Calculated properties

[r2SCAN meta-GGA] CuCrHfS4 in Cm: distance between the nearest copper and sulfur atoms = 2.20 Å, distance between the nearest chromium and sulfur atoms = 2.41 Å, distance between the nearest hafnium and sulfur atoms = 2.50 Å